Simulation summary

With ωB97X-D3(BJ), we obtain for gaseous SiH2Me⁻ (singlet, anion of: dihydrido(methyl)silicon) a center–ligand internuclear distance R(Si–H) of 1.543 Å, a Si–C separation of 1.962 Å, a C–Si–H interatomic angle of 97 degrees and a θ(H–Si–H) of 95 degrees.
Calculations on the intermediate in the aqueous cleavage of the Si-H bond of SiH(SiH3)2-H (a cluster model of silicon) by HF with acetic acid (3 further explicit waters, etchant at 1 mol/L, its parts already together, associative path; at this point: adduct) with B3LYP-D4/C-PCM yield a length of the Si–H bond to the leaving group of 1.592 Å, a Si-F bond length (entering group) of 1.908 Å and an angle between the newly formed bond and the leaving-group bond of 178 degrees.
With B3LYP-D4/C-PCM, we obtain for the intermediate in the aqueous cleavage of the Si-H bond of Si(SiH3)2(OH)-H (a cluster model of silicon) by F⁻ (3 further explicit waters, etchant at 1 mol/L, associative path; at this point: adduct) a length of the Si–H bond to the leaving group of 1.484 Å, a Si-F bond length (entering group) of 1.933 Å and an angle between the newly formed bond and the leaving-group bond of 85 degrees.
Calculations on the second transition state in the aqueous cleavage of the Si-H bond of Si(GeH3)2(OH)-H (a cluster model of SiGe) by HF2⁻ (3 further explicit waters, etchant at 1 mol/L, associative path; at this point: Si-H breaks and 2 H transfers) with B3LYP-D4/C-PCM yield a length of the Si–H bond to the leaving group of 1.840 Å and an imaginary frequency magnitude of 919 cm^-1.
Calculations on gaseous SiH2(OSiH3)⁺ (singlet, cation of: dihydrido(siloxo)silicon) with ωB97X-D3(BJ) yield a center–ligand internuclear distance R(Si–H) of 1.466 Å, a center–ligand internuclear distance R(Si–O) of 1.541 Å, a H-Si-H angle (at the central atom) of 122 degrees and a H-Si-O angle (at the central atom) of 119 degrees.
With B3LYP-D4/C-PCM, we obtain for the first transition state in the aqueous cleavage of the Si-H bond of Si(OH)3-H by F⁻ (3 further explicit waters, etchant at 1 mol/L, associative path; at this point: Si-F forms) a length of the Si–H bond to the leaving group of 1.469 Å, an imaginary frequency magnitude of 130 cm^-1, a silicon–fluorine separation along the forming bond of 2.243 Å and an angle between the forming bond and the leaving-group bond of 77 degrees.
With B3LYP-D4/C-PCM, we obtain for the intermediate in the aqueous cleavage of the Si-H bond of SiH(SiH3)2-H (a cluster model of silicon) by HF2⁻ (6 further explicit waters, etchant at 1 mol/L, associative path; at this point: adduct) a length of the Si–H bond to the leaving group of 1.497 Å, a Si-F bond length (entering group) of 1.862 Å and an angle between the newly formed bond and the leaving-group bond of 88 degrees.
Calculations on the third transition state in the aqueous cleavage of the Si-H bond of SiH2(GeH3)-H (a cluster model of SiGe) by OH⁻ (3 further explicit waters, etchant at 1 mol/L, associative path; at this point: H transfer) with B3LYP-D4/C-PCM yield a length of the Si–H bond to the leaving group of 3.392 Å and an imaginary frequency magnitude of 1137 cm^-1.
Calculations on gaseous SiH2FI (name: fluoroiodosilane) with ωB97X-D3(BJ) yield a center–ligand internuclear distance R(Si–H) of 1.473 Å, a Si–F separation of 1.597 Å, a Si–I separation of 2.405 Å, a F–Si–H interatomic angle of 108 degrees, a F–Si–I interatomic angle of 109 degrees and a θ(H–Si–H) of 113 degrees.
With ωB97X-D3(BJ), we obtain for the formation of RhH(SiH3)Cl(CO) from RhCl(CO) and SiH4 by gas-phase oxidative addition a r_Si–H (broken bond, product geometry) of 2.50 Å, a MBO of the broken Si–H bond in the product of 0.07, a d(Rh–Si) of the new bond in the product of 2.28 Å, a MBO(Rh–Si) for the new bond in the product of 1.02, a d(Rh–H) of the new bond in the product of 1.51 Å and a MBO(Rh–H) for the new bond in the product of 0.92.
With ωB97X-D3(BJ), we obtain for the TS for gas-phase activation of SiH2Cl2 by W(CO)5 via oxidative addition to form WH(SiHCl2)(CO)5 (on the singlet potential energy surface) a Si···H separation in the bond undergoing cleavage of 1.48 Å, a Mayer bond index of the breaking Si···H bond of 0.89, an interatomic distance R(W-Si) of the incipient bond of 3.40 Å, a MBO of the forming W–Si bond of 0.05, an interatomic distance R(W-H) of the incipient bond of 2.59 Å and a MBO of the forming W–H bond of 0.04.
With ωB97X-D3(BJ), we obtain for gaseous SiHBr2 (name: dibromosilyl radical) a Si–H separation of 1.485 Å, a center–ligand internuclear distance R(Si–Br) of 2.205 Å, a θ(Br–Si–Br) of 110 degrees and a Br–Si–H interatomic angle of 108 degrees.
With ωB97X-D3(BJ), we obtain for the pre-reactive complex for the oxidative addition reaction Rh(CH2CHCH2)(CO) + SiH2Cl2 → RhH(CH2CHCH2)(SiHCl2)(CO) in the gas phase (singlet state) a Si–H distance (bond broken in the reaction) of 1.47 Å, a bond order (Mayer) of the Si–H bond broken on going from reactants to products of 0.95, a separation of the rhodium and silicon atoms between which the reaction forms a bond of 2.28 Å, a bond order (Mayer) of the Rh–Si bond formed on going from reactants to products of 0.88, a separation of the rhodium and hydrogen atoms between which the reaction forms a bond of 3.16 Å and a bond order (Mayer) of the Rh–H bond formed on going from reactants to products of 0.00.
Calculations on the second transition state in the aqueous oxidation of the Si-H bond of Si-H on the dimer of a nine-atom cage cut from Si(100) and capped with H (a cluster model of silicon) by HO2⁻ (3 further explicit waters, etchant at 1 mol/L, multistep oxidation; at this point: H-O forms, Si-H breaks, O-O breaks and H transfer) with B3LYP-D4/C-PCM yield a length of the Si–H bond to the leaving group of 1.587 Å and an imaginary frequency magnitude of 676 cm^-1.
With ωB97X-D3(BJ), we obtain for gaseous (SiH3)2O (name: disiloxane) a center–ligand internuclear distance R(Si–H) of 1.483 Å, a center–ligand internuclear distance R(Si–O) of 1.638 Å, a smallest H-Si-H angle (at the central atom) of 109 degrees, a largest H-Si-H angle (at the central atom) of 110 degrees, a smallest H-Si-O angle (at the central atom) of 108 degrees and a largest H-Si-O angle (at the central atom) of 110 degrees.
With ωB97X-D3(BJ), we obtain for gaseous SiH2(NEt2)⁺ (singlet, cation of: (diethylamido)dihydridosilicon) a center–ligand internuclear distance R(Si–H) of 1.468 Å, a Si–N separation of 1.633 Å, a θ(H–Si–H) of 123 degrees and a H–Si–N interatomic angle of 119 degrees.
With ωB97X-D3(BJ), we obtain for gaseous SiHEt⁺ (doublet, cation of: ethylhydridosilicon) a center–ligand internuclear distance R(Si–H) of 1.486 Å, a center–ligand internuclear distance R(Si–C) of 1.815 Å and a C–Si–H interatomic angle of 118 degrees.
Calculations on the intermediate in the aqueous cleavage of the Si-H bond of SiHF2-H by F⁻ (3 further explicit waters, etchant at 1 mol/L, associative path; at this point: adduct) with B3LYP-D4/C-PCM yield a length of the Si–H bond to the leaving group of 1.479 Å.
Calculations on the gas-phase reaction Si(CH3)3(NHSi(CH3)3) + SiH(OSiH3)3 → SiH(CH3)3 + Si(CH3)3(NHSi(OSiH3)3) (second reactant: a molecular model of a hydride; surface modeled: silica) with ωB97X-D3(BJ) yield a new Si–H bond length in the first product of 1.49 Å, a MBO(Si–H) for the new bond in the first product of 0.94, a Hirshfeld atomic charge of silicon in product 1 of 0.36 e, a Si-N bond length in the second product (bond formed by the reaction) of 1.69 Å, a BO_Mayer(Si–N) of the new bond in product 2 of 1.25 and a Hirshfeld atomic charge of silicon at the reaction centre in the second product of 0.58 e.
Calculations on the second transition state in the aqueous oxidation of the Si-H bond of Si(OSiH3)2(SiH3)-H (a cluster model of silicon's native oxide) by H2O2 (3 further explicit waters, etchant at 1 mol/L, multistep oxidation; at this point: H-O forms, Si-H breaks, O-O breaks and H transfer) with B3LYP-D4/C-PCM yield a length of the Si–H bond to the leaving group of 1.598 Å and an imaginary frequency magnitude of 647 cm^-1.
With ωB97X-D3(BJ), we obtain for gaseous i-Si4H10 (name: isotetrasilane) a center–ligand internuclear distance R(Si–H) of 1.491 Å, a Si-Si distance (center to ligand) of 2.324 Å, a H-Si-Si angle (at the central atom) of 110 degrees and a Si-Si-Si angle (at the central atom) of 109 degrees.
Calculations on gaseous SiHFCl2⁺ (doublet, cation of: dichlorofluorosilane) with ωB97X-D3(BJ) yield a Si–H separation of 1.455 Å, a Si–F separation of 1.551 Å, a center–ligand internuclear distance R(Si–Cl) of 2.074 Å, a θ(Cl–Si–Cl) of 80 degrees, a Cl–Si–F interatomic angle of 112 degrees and a Cl–Si–H interatomic angle of 116 degrees.
With B3LYP-D4/C-PCM, we obtain for the first transition state in the aqueous cleavage of the Si-H bond of SiH(SiH3)2-H (a cluster model of silicon) by F⁻ with NH4⁺ (3 further explicit waters, etchant at 1 mol/L, its parts already together, associative path; at this point: Si-F forms) a length of the Si–H bond to the leaving group of 1.534 Å, an imaginary frequency magnitude of 97 cm^-1, a silicon–fluorine separation along the forming bond of 2.254 Å and an angle between the forming bond and the leaving-group bond of 178 degrees.
With ωB97X-D3(BJ), we obtain for gaseous SiH3F (name: fluorosilane) a center–ligand internuclear distance R(Si–H) of 1.479 Å, a Si–F separation of 1.606 Å, a F–Si–H interatomic angle of 108 degrees and a θ(H–Si–H) of 111 degrees.
Calculations on the reactant complex of the gas-phase oxidative addition MoI4 + SiH4 → MoH(SiH3)I4 (triplet) with ωB97X-D3(BJ) yield a Si–H distance (bond broken in the reaction) of 1.48 Å, a bond order (Mayer) of the Si–H bond broken on going from reactants to products of 0.94, a separation of the molybdenum and silicon atoms between which the reaction forms a bond of 4.42 Å, a bond order (Mayer) of the Mo–Si bond formed on going from reactants to products of 0.00, a separation of the molybdenum and hydrogen atoms between which the reaction forms a bond of 3.45 Å and a bond order (Mayer) of the Mo–H bond formed on going from reactants to products of 0.00.
With B3LYP-D4/C-PCM, we obtain for the second transition state in the aqueous cleavage of the Si-H bond of Si(OSiH3)3-H (a cluster model of silicon's native oxide) by water (helped by ethylenediamine) (3 further explicit waters, etchant at 1 mol/L, associative path; at this point: Si-H breaks and 2 H transfers) a length of the Si–H bond to the leaving group of 1.958 Å and an imaginary frequency magnitude of 966 cm^-1.
Calculations on SiCl(CH3)3 + Si2H6 → SiH(CH3)3 + SiH3SiH2Cl (gas-phase ligand exchange) with ωB97X-D3(BJ) yield a new Si–H bond length in the first product of 1.49 Å, a MBO(Si–H) for the new bond in the first product of 0.94, a Hirshfeld atomic charge of silicon in product 1 of 0.36 e, a Si-Cl bond length in the second product (bond formed by the reaction) of 2.06 Å, a BO_Mayer(Si–Cl) of the new bond in product 2 of 1.11 and a Hirshfeld atomic charge of silicon at the reaction centre in the second product of 0.25 e.
With PBE0-D3(BJ), we obtain for gaseous SiH3I a d_Si-H of 1.48 Å and a d_Si-I of 2.44 Å.
With ωB97X-D3(BJ), we obtain for the reactant complex of the gas-phase insertion SiH(N(CH3)2)3 + SiH2 → CH3N(CH3)Si(N(CH3)2)(SiH3)N(CH3)CH3 (singlet) a Si–H distance (bond broken in the reaction) of 1.48 Å, a bond order (Mayer) of the Si–H bond broken on going from reactants to products of 1.00, an internuclear distance R(Si–Si) of the bond created by the reaction of 3.11 Å, a bond order (Mayer) of the Si-Si bond created by the reaction of 0.08, a separation of the silicon and hydrogen atoms between which the reaction forms a bond of 3.25 Å and a bond order (Mayer) of the Si–H bond formed on going from reactants to products of 0.00.
Calculations on the transition state in the aqueous cleavage of the Si-H bond of Si(SiH3)3-H (a cluster model of silicon) by HF with HCl (3 further explicit waters, etchant at 1 mol/L, its parts already together, direct path with no adduct; at this point: Si-F forms, Si-H breaks and 2 H transfers) with B3LYP-D4/C-PCM yield a length of the Si–H bond to the leaving group of 1.574 Å, an imaginary frequency magnitude of 126 cm^-1, a silicon–fluorine separation along the forming bond of 2.145 Å and an angle between the forming bond and the leaving-group bond of 179 degrees.
Calculations on the intermediate in the aqueous cleavage of the Si-H bond of Si(OH)-H on an edge of a ten-atom cage cut from silicon and capped with H, as on a (100) face (a cluster model of silicon) by OH⁻ (3 further explicit waters, etchant at 1 mol/L, associative path; at this point: adduct) with B3LYP-D4/C-PCM yield a length of the Si–H bond to the leaving group of 1.503 Å.
With ωB97X-D3(BJ), we obtain for SiHCl3 + BCl3 → SiCl4 + BHCl2 (gas-phase ligand exchange) a Si–H bond distance (reacting bond, first reactant) of 1.47 Å, a BO_Mayer(Si–H) of the reacting bond in reactant 1 of 0.94, a Hirshfeld charge of Si in the first reactant of 0.35 e, a reacting B-Cl bond distance in reactant 2 of 1.74 Å, a MBO(B–Cl) for the reacting bond in the second reactant of 1.33 and a Hirshfeld charge on B in the second reactant of 0.16 e.